{"formula": "Ca2GaSi", "sg": "Amm2", "xc": "DFT (r2SCAN)", "wavelength (dip in reflectance) [nm]": 480, "reflectance (dip in reflectance) [%]": 37}
{"formula": "KInGe", "sg": "P4/nmm", "xc": "DFT (r2SCAN)", "wavelength (dip in reflectance) [nm]": 440, "reflectance (dip in reflectance) [%]": 39}
{"formula": "V5W2Ir", "sg": "I4/mmm", "xc": "DFT (r2SCAN)", "wavelength (dip in reflectance) [nm]": 440, "reflectance (dip in reflectance) [%]": 54}
{"formula": "BaSr2RhIn", "sg": "P4/mmm", "xc": "DFT (r2SCAN)", "wavelength (dip in reflectance) [nm]": 440, "reflectance (dip in reflectance) [%]": 35}
{"formula": "LaPd6B", "sg": "R-3m", "xc": "DFT (r2SCAN)", "wavelength (dip in reflectance) [nm]": 510, "reflectance (dip in reflectance) [%]": 44}
{"formula": "ScMg3", "sg": "P4/mmm", "xc": "DFT (r2SCAN)", "wavelength (dip in reflectance) [nm]": 540, "reflectance (dip in reflectance) [%]": 54}
{"formula": "ordered K0.5Li0.5Se", "sg": "I-42d", "xc": "r²SCAN+rVV10", "wavelength (dip in reflectance) [nm]": 520, "reflectance (dip in reflectance) [%]": 4}
{"formula": "ZrPdAl5", "sg": "P4/mmm", "xc": "DFT (r2SCAN)", "wavelength (dip in reflectance) [nm]": 460, "reflectance (dip in reflectance) [%]": 48}
{"formula": "Y6PtAs2Te3", "sg": "C2/m", "xc": "r²SCAN+rVV10", "wavelength (dip in reflectance) [nm]": 750, "reflectance (dip in reflectance) [%]": 22}
{"formula": "ErFe6Ge6", "sg": "P6/mmm", "xc": "DFT (r2SCAN)", "wavelength (dip in reflectance) [nm]": 450, "reflectance (dip in reflectance) [%]": 46}
{"formula": "ordered Mg0.5Zn0.5Ru", "sg": "P4mm", "xc": "DFT (r2SCAN)", "wavelength (dip in reflectance) [nm]": 440, "reflectance (dip in reflectance) [%]": 60}
{"formula": "SrCaSbF2", "sg": "I4mm", "xc": "DFT (r2SCAN)", "wavelength (dip in reflectance) [nm]": 440, "reflectance (dip in reflectance) [%]": 6}
{"formula": "NiP4", "sg": "C2/m", "xc": "DFT (r2SCAN)", "wavelength (dip in reflectance) [nm]": 450, "reflectance (dip in reflectance) [%]": 39}
{"formula": "Y6Te5Se", "sg": "C2/m", "xc": "r²SCAN+rVV10", "wavelength (dip in reflectance) [nm]": 460, "reflectance (dip in reflectance) [%]": 15}
{"formula": "Y2ScRhAl3Si2", "sg": "Amm2", "xc": "DFT (r2SCAN)", "wavelength (dip in reflectance) [nm]": 540, "reflectance (dip in reflectance) [%]": 47}
{"formula": "La2ScPt4Si3", "sg": "P-4m2", "xc": "DFT (r2SCAN)", "wavelength (dip in reflectance) [nm]": 390, "reflectance (dip in reflectance) [%]": 34}
{"formula": "Ag5TeSe2", "sg": "I4/mmm", "xc": "r²SCAN+rVV10", "wavelength (dip in reflectance) [nm]": 560, "reflectance (dip in reflectance) [%]": 30}
{"formula": "Sc2Zr2Rh3", "sg": "R-3m", "xc": "DFT (r2SCAN)", "wavelength (dip in reflectance) [nm]": 470, "reflectance (dip in reflectance) [%]": 38}
{"formula": "MgZr2Pd3", "sg": "P4/mmm", "xc": "DFT (r2SCAN)", "wavelength (dip in reflectance) [nm]": 420, "reflectance (dip in reflectance) [%]": 30}
{"formula": "Ca5Ge2P", "sg": "Pbam", "xc": "DFT (r2SCAN)", "wavelength (dip in reflectance) [nm]": 740, "reflectance (dip in reflectance) [%]": 35}
{"formula": "MnCoNiSb", "sg": "F-43m", "xc": "DFT (r2SCAN)", "wavelength (dip in reflectance) [nm]": 460, "reflectance (dip in reflectance) [%]": 45}
{"formula": "cuprous hexafluoroantimonate (CuSbF6)", "sg": "P-31c", "xc": "DFT (r2SCAN)", "wavelength (dip in reflectance) [nm]": 460, "reflectance (dip in reflectance) [%]": 0.0}
{"formula": "Sc2NiCu", "sg": "P4/mmm", "xc": "DFT (r2SCAN)", "wavelength (dip in reflectance) [nm]": 570, "reflectance (dip in reflectance) [%]": 32}
{"formula": "Tl3BiPo", "sg": "P2_1/m", "xc": "r²SCAN+rVV10", "wavelength (dip in reflectance) [nm]": 560, "reflectance (dip in reflectance) [%]": 56}